| compound | symmetry | case | theory | remark | result |
|---|---|---|---|---|---|
| Co6Rh | C2/m | +1.5% biaxial strain in the (001) plane | PBEsol | - | volume 11 Å³ per atom |
| Hf3Ir6ScY2 | Immm | - | r²SCAN | - | density of states within about 0.4 eV of the Fermi level 0.594 states/eV per atom |
| Li2MgS4Si | I-4 | +2% biaxial strain in the (001) plane | HSE06 | - | volume 20 Å³ per atom |
| AlCoPt4Ru2 | P4/mmm | - | HSE06 | not the ground state | density of states within about 0.2 eV of the Fermi level 0.502 states/eV per atom; spin polarisation near the Fermi level 15.00 %; largest spin moment on one atom 2.508 μB |